{"formula": "bromellite (BeO)", "case": "diffusion of interstitial Ti, path: the lowest for long-range travel within one plane, charge +2", "xc": "r2SCAN", "remark": "the supercell may bias an open shell's anisotropy; not checked against measurements", "lowest eigenvalue of the saddle-point elastic dipole tensor relative to the orientation-averaged ground state (positive for lattice expansion) [eV]": -8.3, "middle eigenvalue of ΔP = P_saddle − ⟨P_ground state⟩, with ⟨ ⟩ the average over orientations (positive for lattice expansion) [eV]": -0.6, "largest eigenvalue of ΔPij = Pij(saddle) − ⟨Pij(ground state)⟩ averaged over orientations (positive for lattice expansion) [eV]": 6.5}
{"formula": "cubic Sc2O3", "sg": "Ia-3, no. 206", "case": "diffusion of interstitial Pt, path: the lowest for long-range travel, charge +2", "xc": "PBEsol", "remark": "a rival form or path lies close; not checked against measurements", "lowest eigenvalue of the saddle-point elastic dipole tensor relative to the orientation-averaged ground state (positive for lattice expansion) [eV]": -2.2, "middle eigenvalue of ΔP = P_saddle − ⟨P_ground state⟩, with ⟨ ⟩ the average over orientations (positive for lattice expansion) [eV]": 8.2, "largest eigenvalue of ΔPij = Pij(saddle) − ⟨Pij(ground state)⟩ averaged over orientations (positive for lattice expansion) [eV]": 14.1}